Within r²SCAN molecular dynamics, the recoil ejection of H from the surface of HCl-modified H-Si(111) (originally one H on each top Si, 2.6 HCl/nm² added) (1.15 nm² slab at 0 K, H launched at 3.776 eV along the outward normal from 0.70 Å below the top atom, 1 bond to substrate Si, single run) is found to have a restoring force on H at 2.12 fs of 3.03 eV/Å, a restoring force on H at 4.94 fs of 2.46 eV/Å, a restoring force on H at 9.27 fs of 0.76 eV/Å and a restoring force on H at 15.63 fs of 0.30 eV/Å.